Simulation summary

We ran r²SCAN on Zn5Cu2Pt (space group I4/mmm) and found that its formation enthalpy is -0.26 eV/atom.
We ran r²SCAN on AlCs2F7 (space group P4/mmm) and found that its volume per atom is 16.9 Å³/atom.
When Si3(NH3)Cl11N (space group R3) is calculated with r2SCAN+D4, the total magnetic moment per atom is 0.00 Bohr magnetons per atom.
We ran PBEsol+DMFT at 600 K, paramagnetic on Mn3MgTe4 (space group Fdd2) (double counting: following, kelvin: 600) and found that its DMFT gap in the paramagnetic phase is 1.3 eV, its DMFT long-time local moment along one axis in the paramagnetic state, maximum over sites is 4.8 Bohr magnetons and its max. local √⟨m_z²⟩ (DMFT) is 4.80 Bohr magnetons.
When VSnO3 (space group P4mm) is calculated with r2SCAN+rVV10, the ρ_calc is 5.50 g/cm³ and the cohesive energy (E_coh) is 5.53 eV/atom.
When Pb4RbCs3 (space group Cc) is calculated with r²SCAN, the calculated band gap is 0.80 eV.
We ran r²SCAN on Nb3VS6 (space group P6322) (remark: the magnetic order is undecided) and found that its total magnetic moment per atom is 0.00 Bohr magnetons per atom.
We ran r2SCAN+D4 on AsTeCl (space group P63mc) and found that its area-normalized exfoliation energy is 21.1 meV/Å².
We ran r²SCAN on ScFeRbF6 (space group I-4m2) and found that its maximum atomic magnetic moment μ_max is 3.44 Bohr magnetons, its saturation magnetisation μ_0M_s is 0.34 T and its ferromagnetic stabilization energy relative to the lowest competing magnetic order is 0.0 meV per magnetic atom.
When Cu2Ac2O5 (space group P4/mbm) is calculated with r²SCAN, the ρ_calc is 9.14 g/cm³, the ΔE vs. competing phases is -15 meV per atom and the cohesive energy (E_coh) is 5.60 eV/atom.
When Co2Ge (space group Pnma) is calculated with r²SCAN, the formation enthalpy is 0.01 eV/atom.
When CoLi4Na2O4 (space group P42/nmc) is calculated with r²SCAN (remark: the magnetic order is undecided), the total magnetic moment per atom is 0.27 Bohr magnetons per atom.
When MnNaTe2 (space group P3121) is calculated with r²SCAN, the formation enthalpy is -0.65 eV/atom.
When Ce3Na4Cs5F18 (space group P21) is calculated with r2SCAN+U, the calculated band gap is 2.11 eV.
When BaSeO3 (space group P21/c) is calculated with GGA-PBE, the formation enthalpy is -1.88 eV/atom. As measured, BaSeO3 (P21/m) has a formation enthalpy of -1036.7 kJ/mol (powder, 298 K, solution calorimetry).
When Ti2W4Ni3B6 (space group Immm) is calculated with r²SCAN, the calculated band gap is 0.00 eV.
When WCsF6 (space group P-1) is calculated with r2SCAN+U (remark: the magnetic order is undecided), the maximum atomic magnetic moment μ_max is 0.44 Bohr magnetons, the saturation magnetisation μ_0M_s is 0.08 T and the ferromagnetic stabilization energy relative to the lowest competing magnetic order is 0.0 meV per magnetic atom.
We ran r2SCAN+rVV10 on SbAsS3 (space group P21/c) and found that its ρ_calc is 3.88 g/cm³, its ΔE vs. competing phases is 24 meV per atom and its cohesive energy (E_coh) is 3.24 eV/atom. When it is measured, the density is 3.98 g/cm³ (getchellite, synthetic, X-ray density).
When BiGdBa2O6 (space group Fm-3m) is calculated with HSE, the calculated band gap is 3.70 eV.
We ran r2SCAN+rVV10 on NbTcCl6 (space group C2) and found that its formation enthalpy is -1.33 eV/atom.
When Co3NiMgO8 (space group R-3m) is calculated with r²SCAN (remark: the magnetic order is undecided), the maximum atomic magnetic moment μ_max is 0.72 Bohr magnetons, the saturation magnetisation μ_0M_s is 0.09 T, the absolute spin polarisation at the Fermi level is 100 % and the ferromagnetic stabilization energy relative to the lowest competing magnetic order is -21.6 meV per magnetic atom.
When Hf(TeO3)F2 (space group P-1) is calculated with r2SCAN+rVV10, the calculated band gap is 4.53 eV.
We ran HSE on Be5Se3S2 (space group Cmc21) and found that its formation enthalpy is -1.03 eV/atom.
We ran r²SCAN on FeO2H2F (space group Cc) and found that its volume per atom is 8.3 Å³/atom.
When Mn2Li2O3 (space group I4/mmm) is calculated with r²SCAN, the transport spin polarization for the optimal current direction is 0.0 %, the max. AM spin splitting is 0.00 eV, the mean altermagnetic spin-splitting energy ⟨ΔE⟩ is 0.000 eV and the E(lowest non-altermagnetic order) − E(lowest altermagnetic order) is -55.0 meV per magnetic atom.
When HfTh3O8 (space group I-42m) is calculated with r²SCAN, the calculated band gap is 5.21 eV.
We ran r²SCAN on ScFeNa2O4 (space group P2/m) and found that its total magnetic moment per atom is 0.00 Bohr magnetons per atom.
We ran r²SCAN on GaLa2Si2 (space group Immm) and found that its volume per atom is 23.8 Å³/atom.
When VLi2Cl4 (space group Imma) is calculated with r2SCAN+U+rVV10, the volume per atom is 19.6 Å³/atom.
When Pb2SiS4 (space group P21) is calculated with GGA-PBE, the formation enthalpy is -0.61 eV/atom.
When Li2CaNi6Rh3 (space group R-3m) is calculated with GGA-PBE, the ρ_calc is 6.94 g/cm³, the ΔE vs. competing phases is 114 meV per atom, the cohesive energy (E_coh) is 4.27 eV/atom and the N(E_F) is 1.25 per eV per atom.
When Fe3CoNi2O8 (space group Imm2) is calculated with r2SCAN+U, the volume per atom is 10.3 Å³/atom.